Calculated properties

amorphous SiBCN with 8 at.% H (Si₂₈B₂₄N₅₄C₈H₁₀ model), reaction Si-N + CH3OH → Si-OCH3 + H-N of one molecule with one Si-N bond, representative scissile bond of 1.79 Å, attacked Si center 4-fold coordinated by N, departing N 3-fold by Si, angled 114° and 132° from that bond
functional: r2SCAN+rVV10
remark: barely checked against measurements; the glass is a bond-switching model; other bonds change too; this glass's gap and easiest reactions may be those of defects; probably about 0.2 eV too low, to judge by coupled cluster on molecules; the attacked bond doesn't fully break
barrier height ΔE‡ relative to the infinitely separated molecule and glass: 2.82 eV
activation energy relative to the molecule's lowest-energy state next to the bond: 3.55 eV

(110) face of GaAs whose topmost Ga atoms each carry one OH and whose topmost As atoms each carry one H, band of the Ga-O stretch of OH bonded to Ga (3 modes per cell) at the reacting site after the step O-H* + SiMe3(NMe2) → O-SiMe3* + HNMe2, cell covering 1.4 square nanometres
functional: PBEsol
remark: the product may have lower forms
intensity-weighted mean harmonic frequency: 608 cm⁻¹

AlAs₄In₃ [P-43m, cubic], Ca at the In position (Ca_In), alloy with ordered site occupancies
functional: r2SCAN+rVV10
Bader charge of the Ca atom in charge state -1: 1.42 e

homogeneous gas-phase protolytic reaction between NbCl₅ and CH₃SH producing Nb(CH₃S)Cl₄ and HCl
functional: transition-state theory with Eckart tunneling on CCSD(T)//ωB97X-D3(BJ)
remark: the same calculation in ωB97M-V missed its lab check on rates; its basis overbinds saddles with such heavy atoms, so the barrier is probably too low
log₁₀[k∞(100 °C)/(cm³ molec⁻¹ s⁻¹)]: -16.9
log₁₀[k∞(200 °C)/(cm³ molec⁻¹ s⁻¹)]: -16.3
log₁₀[k∞(300 °C)/(cm³ molec⁻¹ s⁻¹)]: -15.9
log₁₀[k∞(400 °C)/(cm³ molec⁻¹ s⁻¹)]: -15.6

otherwise unpassivated InN(10-10) surface, reaction CH3* + H* → CH4(g) (recombinative desorption) at two top atoms that face each other across a trough (In-CH3 and N-H), cell cross-section 1.61 nm² parallel to the surface
functional: r2SCAN+rVV10
remark: this method missed its lab check on barriers
activation energy: 1.64 eV
Eb,rev referenced to the adsorbed products: 0.68 eV

GaN (gallium nitride), F interstitial defect adjacent to Zn at the Ga position (Fᵢ–Zn_Ga), charge -1, spin 1/2, about Cs symmetry, nucleus: Zn with 3 N at 1.95 to 2.02 Å and 1 F at 1.96 Å, part of the defect, 2.91 Å from the atom with the most spin
functional: HSE06
remark: the isotropic part lacks core polarization
⁶⁷Zn isotropic hyperfine interaction A_iso: -3.05 MHz
⁶⁷Zn anisotropic hyperfine constant b (A∥ = a + 2b): 0.30 MHz

MgAl2O4 spinel [Fd-3m], Pd on Mg's site
functional: r2SCAN with HSE06 band edges
remark: such peaks were too low in GaN
emission maximum assuming radiative hole capture by a center of charge -1: 3.31 eV

cubic scandia, Zr at the Sc position adjacent to Zr at the Sc position (Zr_Sc–Zr_Sc), most stable configuration of each charge state
functional: HSE06
remark: not checked against measurements
trap level Et − Ev (0/-): 5.52 eV
d(ET − EV)/dp, 0/-1 level: 16 meV/GPa
pressure coefficient of the depth of the (0/-1) charge transition level below the conduction band edge: -8 meV/GPa

HfN (hafnium nitride) [Fm-3m, cubic], unsupported nanowire of diameter 1.28 nm with its axis along [110], made, modeled as a periodic Hf₁₈N₁₈ cell of 36 atoms
functional: PBEsol on rescaled r2SCAN geometries
remark: another spin state competes
maximum atomic magnetic moment: 0.20 μB
lowest site magnetic moment (largest moment taken as positive): -0.15 μB
signed sum of atomic magnetic moments in the 36-atom cell: 0.10 μB

NiSi₂ (nickel disilicide) [Fm-3m, cubic], Bi diffusion by exchange with a vacancy, occupying the Si lattice site, associated with a missing Si atom
functional: RPBE on r2SCAN geometries
remark: not checked against measurements
vacancy–solute binding energy, positive for attraction: 0.86 eV

homogeneous gas reaction in which Ti(CH₃)Cl₃ and AlH(CH₃)₂ swap ligands to yield TiH(CH₃)Cl₂ and Al(CH₃)₂Cl
functional: collision-limit rate theory on r2SCAN-D4//ωB97X-D3(BJ)
remark: not checked against measurements; no saddle was found, and the real rate may be far lower
upper-bound log₁₀[k∞(100 °C)/(cm³ molec⁻¹ s⁻¹)]: -12.3
upper-bound log₁₀[k∞(200 °C)/(cm³ molec⁻¹ s⁻¹)]: -11.5
upper-bound log₁₀[k∞(300 °C)/(cm³ molec⁻¹ s⁻¹)]: -11.0
upper-bound log₁₀[k∞(400 °C)/(cm³ molec⁻¹ s⁻¹)]: -10.6

tetragonal (P42/nmc) HfO2 with Mg on 6.25% of the cation sites and Mo on 6.25% of the cation sites, stress-free, one quasi-random Hf28Mg2Mo2O64 cell
functional: LDA
remark: not checked against measurements; the tetragonal cell is distorted, and is tetragonal only on average
average ion-clamped dielectric constant ε∞: 5.34

thermal ALD of Mo on Mo(110) from MoH2Cp2, then O2, then NH3, doses: 10 Pa for 2 s then 100 Pa for 10 s then 100 Pa for 10 s, with 5 s purges
functional: a mean-field microkinetic model on r2SCAN+rVV10//rev-vdW-DF2 (worse than guessing on published processes)
remark: this model missed its lab check; the precursor already loosens a ligand as it lands; the model has no sink for the precursor's carbon, so any that stays limits growth; saturation is unsure, as dense layers rebuild the surface; self-limited growth, with solid MoO2 favoured; the cycles swing, perhaps falsely, and their mean is taken
net per-cycle Mo growth at 100 °C: 0.50 atoms/nm²

gaseous ScCl2(NEt2), name: dichloro(diethylamido)scandium
functional: G0W0@ωB97X-D3(BJ)//ωB97X-D3(BJ)
remark: not checked against measurements
binding energy of the occupied level numbered 1 from the HOMO, degenerate sets counted once: 8.7 eV
binding energy of the occupied level numbered 2 from the HOMO, degenerate sets counted once: 11.1 eV
binding energy of the occupied level numbered 3 from the HOMO, degenerate sets counted once: 11.2 eV
binding energy of the occupied level numbered 4 from the HOMO, degenerate sets counted once: 11.4 eV
binding energy of the occupied level numbered 5 from the HOMO, degenerate sets counted once: 11.8 eV
binding energy of the occupied level numbered 6 from the HOMO, degenerate sets counted once: 12.3 eV

α-AlF3(01-12) with one added AlF3 unit, ligand transfer F* + CCl4 → Cl* + CFCl3, which hands Cl to the added Al atom (originally bonded to 5 F), 1.92 nm² cell
functional: transition-state theory on RPBE//r2SCAN+rVV10
remark: r2SCAN+rVV10 missed its lab check on barriers; a higher saddle may lie on the way; the barrier may be largely the molecule's release from another site; the products lie above the transition state
log10 of the rate per empty site in s⁻¹ for gas-phase reactant at 1 Torr crossing the barrier at 150 °C: -12.7
log10 of the rate per empty site in s⁻¹ for gas-phase reactant at 1 Torr crossing the barrier at 250 °C: -9.9
log10 of the rate per empty site in s⁻¹ for gas-phase reactant at 1 Torr crossing the barrier at 350 °C: -7.9

baddeleyite-type hafnia, H interstitial defect adjacent to S at the O position (Hᵢ–S_O), at the O site with 3 Hf neighbors (average distance 2.08 Å), spin moment 1 μB in the 0 charge state and 0 μB in the -1 charge state
functional: r2SCAN
remark: one charge is never the lowest (negative U); such barriers missed their lab check, and real ones can be far lower
classical electron-capture energy barrier from the crossing of the configuration-coordinate curves, initial charge 0: 0.09 eV
Marcus barrier for conduction-band electron capture by the 0 charge state: 0.15 eV